Compound; Space group; Case; Functional; Remark; Surface energy [J/m2]
Sn2 Sr1 Zn1; P2₁/m; (100)-oriented surface; r2SCAN; -; 0.53
rock-salt YBi; Fm3̄m; (100)-oriented surface; r2SCAN+D4; -; 0.63
dimorphite (As4S3); Pnma; (430) surface; r2SCAN+D4; -; 0.15
Ca1 Ge1 Ni2 Sb1; I4mm; (001)-oriented surface, spin polarization neglected; r2SCAN; -; 0.88
Al6 Ca4 O12 Te1; I4̄3m; (211)-oriented surface; r2SCAN; -; 1.36
Ca1 Ge2 Pt1; Immm; (103)-oriented surface; r2SCAN; -; 0.87
Ba1 K2 O7 Sb2; I4/mmm; (001)-oriented surface; r2SCAN; -; 0.25
Al2 B2 Co1 Fe2; Cmmm; (010)-oriented surface; r2SCAN; -; 2.08
Co7 Hf2; Fmmm; (001)-oriented surface; r2SCAN; -; 2.39
Al1 Fe2 Re1; Fm3̄m; (211)-oriented surface; r2SCAN; -; 2.59
Ca1 Cu3 O12 Rh4; Im3̄; (310)-oriented surface; r2SCAN; -; 1.56
Cr2 Hg1 S4; Fd3̄m; (111)-oriented surface; r2SCAN; -; 0.86
D019 Fe₃Ge; -; (112̄0)-oriented surface; r2SCAN; -; 1.81
monoclinic Cu₂GeS₃; Cc; (131̄)-oriented surface; r2SCAN; may be polar; 0.47
Pd2 Sb2 Sr1; P4/nmm; (112)-oriented surface; r2SCAN; -; 0.67
Fe5 Ni2; I4/mmm; (110)-oriented surface; r2SCAN; -; 2.36
Cl1 Te1; C2/m; (101̄)-oriented surface; r2SCAN+rVV10; -; 0.20
Ba1 K1 P1; P6̄2m; (101̄0)-oriented surface; r2SCAN; -; 0.42
C1 Rh1 V2; P6₃/mmc; (0001)-oriented surface; r2SCAN; -; 2.38
Zr₂PbC MAX phase; -; (101̄0)-oriented surface; r2SCAN; -; 1.48
Mn3Fe5; Cmmm; (131) surface; r2SCAN; -; 2.32
Co1 Mn1; Pm3̄m; (100)-oriented surface; r2SCAN; -; 2.33
C1 F5 N1 S2; P1̄; (101̄)-oriented surface; r2SCAN+rVV10; -; 0.10
NdCoZn4; P-6m2; (10-10) surface; r2SCAN; -; 1.16